1. gaseous Cu(OH)(iPr-amd), name: (N,N'-diisopropylacetamidinato)(hydroxo)copper: binary-encounter-Bethe (BEB) theory on G0W0 levels//ωB97X-D3(BJ) (remark: not checked against measurements) electron-impact ionization rate coefficient (Maxwellian electrons, kT = 2 eV) 7.6e-16 m³/s, electron-impact ionization rate coefficient (Maxwellian electrons, kT = 3 eV) 5.7e-15 m³/s, electron-impact ionization rate coefficient (Maxwellian electrons, kT = 5 eV) 3.6e-14 m³/s, electron-impact ionization rate coefficient (Maxwellian electrons, kT = 10 eV) 1.9e-13 m³/s